formula, space group, system, method, remark, net magnetic moment of the simulation cell (spin only) [Bohr magnetons], maximum atom-resolved spin moment [Bohr magnetons]
thortveitite-type Y₂Si₂O₇, -, "neutral point defect Yᵢ, supercell of 33 atoms", DFT-PBE, -, 1, 0.066
trigonal InAl₂N₃, "P3m1, no. 156", "neutral point defect V_Al (site 4 of 4), supercell of 36 atoms", DFT-PBEsol, "doubtful: the moment doesn't fit the electron count, so bands are partly filled on this k-mesh", 2.75, 0.419